Calculated properties

| compound | symmetry | case | functional | remark | defect formation energy [eV] |
|---|---|---|---|---|---|
| Cr3W | Fm-3m, No. 225 | neutral missing chromium atom (next to 8 Cr), 32-atom host supercell, W-rich regime | DFT (PBEsol) | doubtful | 3.41 |
| SnMnNa2Se4 | I-4, No. 82 | neutral missing tin atom, pure-element reservoirs, 32-atom supercell | DFT (r2SCAN) | - | 4.40 |
| ordered PtS0.8Se1.2 | P-3m1, No. 164 | neutral missing selenium atom (site 3 of 3), pure-element reservoirs, 60-atom supercell | r2SCAN-L | doubtful: it includes the strain energy of another functional's geometry | 1.57 |
| Al5GaInP7 | R3m, No. 160 | neutral missing aluminum atom (site 4 of 5), pure-element reservoirs, 42-atom supercell | DFT (PBEsol) | - | 5.04 |
| RuV2 | P-3m1, No. 164 | neutral missing vanadium atom (next to 8 V), 36-atom host supercell, V-rich regime | SevenNet-0 (machine-learned potential) | - | 1.66 |
| WY3O7 | C222_1, No. 20 | neutral missing oxygen atom (site 2 of 5), pure-element reservoirs, 44-atom supercell | DFT (PBEsol) | - | 2.68 |
| Hg3As2Cl2 | P-1, No. 2 | neutral missing chlorine atom, pure-element reservoirs, 35-atom supercell | r2SCAN+D3(BJ) | - | 2.78 |
| Sc5Se4 | I4/m | neutral Sc vacancy (4-fold site), 27-atom cell, Sc-rich | hybrid DFT (HSE06) | doubtful: it includes the strain energy of another functional's geometry | 0.60 |
| Ag3BaTe3 | R-3, No. 148 | neutral missing barium atom, pure-element reservoirs, 28-atom supercell | PET-OMat-S (machine-learned potential) | - | 4.42 |
| Hf3S2Se2Te2 | C2, No. 5 | neutral tellurium-on-sulfur antisite, pure-element reservoirs, 27-atom supercell | MACE-MPA-0+D3(BJ) (machine-learned potential) | - | 1.47 |
| Sn3GaAg12 | P4/mmm, No. 123 | neutral missing silver atom (site 1 of 5), pure-element reservoirs, 32-atom supercell | DFT (r2SCAN) | - | 0.72 |
| Mg7CuO8 | P4/mmm | neutral O vacancy (site 1 of 4), 64-atom cell, from the pure elements | hybrid DFT (HSE06) | doubtful: it includes the strain energy of another functional's geometry | 4.38 |
| SnAg2Sb | P2_1/m, No. 11 | neutral missing silver atom (site 2 of 2), pure-element reservoirs, 32-atom supercell | OFR2 | doubtful: it includes the strain energy of another functional's geometry | 0.33 |
| Al2Pt7CaBa2 | R-3m, No. 166 | neutral platinum-on-aluminum antisite, pure-element reservoirs, 48-atom supercell | DFT (PBEsol) | doubtful: it relaxed to a cell whose proportions differ from the given one's by over 8% | 1.96 |
| TlIO3 | R3m, No. 160 | neutral iodine-on-thallium antisite, pure-element reservoirs, 45-atom supercell | r2SCAN+rVV10 | - | 3.26 |
| NbZr3S8 | R-3m, No. 166 | neutral sulfur interstitial, pure-element reservoirs, 24-atom supercell | hybrid DFT (HSE06) | doubtful: it includes the strain energy of another functional's geometry | 1.11 |
| MnCa5Se6 | C2/m, No. 12 | neutral missing calcium atom (site 1 of 3), pure-element reservoirs, 36-atom supercell | DFT (r2SCAN) | - | 6.09 |
| In3Ru2Sc3 | P31m, No. 157 | neutral missing scandium atom, pure-element reservoirs, 24-atom supercell | DFT (r2SCAN) | - | 3.32 |
| CoMo2Ti3 | P4/mmm, No. 123 | neutral missing molybdenum atom, pure-element reservoirs, 24-atom supercell | DFT (PBEsol) | - | 1.90 |
| Sn2Si9C | P3m1, No. 156 | neutral silicon interstitial, pure-element reservoirs, 36-atom supercell | DFT (r2SCAN) | - | 2.29 |
| HgZn3S3Se | R3m | neutral Se vacancy (next to 4 Zn), 48-atom cell, from the pure elements | BLYP | doubtful: it includes the strain energy of another functional's geometry | 3.30 |
| Ga4PtRh3Sr2 | P-4m2, No. 115 | neutral missing gallium atom (site 2 of 3), pure-element reservoirs, 30-atom supercell | DFT (PBEsol) | - | 2.22 |
| Zr2Hf2O | P4/mmm, No. 123 | neutral missing hafnium atom (12-fold site), pure-element reservoirs, 40-atom supercell | r2SCAN+SOC | - | 2.84 |
| Sn5Ge3Si4 | P1, No. 1 | neutral missing germanium atom (next to 2 Si and 2 Sn), pure-element reservoirs, 24-atom supercell | LAK | doubtful | 1.30 |